Computed values

Within hybrid DFT (HSE06), a Si-on-Ge substitution in La3GeS2 in P-3m1 (1 of 4 replaced) is found to have a near-Fermi-level density of states (DOS, window half-width ≈ 0.4 eV) of 0.317 states/eV per atom.
Within r2SCAN+D3(BJ), a sheet of TaWS3Se in Cm (2 layers) is found to have a mean NN distance of 2.443 Å, a height difference Δz between the highest and lowest atoms of 9.455 Å and a mean interlayer distance of 6.202 Å.